We ran PBEsol on In1 Lu2 O1 Sc1 in P4/mmm, #123 (same cell size and shape as Y$_{2}$ScInO) and found that its lowest Γ-point phonon frequency excluding acoustic modes (imaginary reported as negative) is 100.7 1/cm.
When S2 Sc3 Se2 in C2/m, #12 is calculated with r²SCAN, the lowest Γ-point phonon frequency excluding acoustic modes (imaginary reported as negative) is 103.4 1/cm.
We ran optB88-vdW on Br6 Cs1 Li2 Sc1 in R-3, #148 and found that its lowest Γ-point phonon frequency excluding acoustic modes (imaginary reported as negative) is 37.59 1/cm.
When Rh1 V1 in Cmmm, #65 ([001] axis strained by +1.6%, remaining dimensions unchanged) is calculated with r²SCAN, the lowest Γ-point phonon frequency excluding acoustic modes (imaginary reported as negative) is 139.4 1/cm.
When Li1 S1 in P-1, #2 is calculated with PBEsol, the lowest Γ-point phonon frequency excluding acoustic modes (imaginary reported as negative) is 175.3 1/cm, the mean electronic dielectric constant ε$_{∞}$ is 6.055 and the mean long-wavelength refractive index is 2.461.
We ran vdW-DF3-opt1 on Si1 Te2 in Ibam, #72 and found that its lowest Γ-point phonon frequency excluding acoustic modes (imaginary reported as negative) is 48.26 1/cm.
When As2 In5 N1 P2 in R3m, #160 (-2.4% (0001) biaxial strain, out-of-plane dimension fixed) is calculated with r²SCAN, the lowest Γ-point phonon frequency excluding acoustic modes (imaginary reported as negative) is 30.35 1/cm.
When C4 Si1 Ti1 V2 in P3m1, #156 is calculated with r²SCAN, the lowest Γ-point phonon frequency excluding acoustic modes (imaginary reported as negative) is 89.28 1/cm.